Compound, Case, Method, Remark, Cu–O bond distance in the adsorbate [angstrom], Longest C-F bond length in the adsorbate [angstrom]
Cu(hfac)(cod) adsorbed on Al-terminated θ-CuAl2(001) precovered with 15.9 Al per nm², "1.83 nm² cell, cod: 1,5-cyclooctadiene, hfac: hexafluoroacetylacetonate", rev-vdW-DF2, the surface itself rearranges, 2.09, 1.37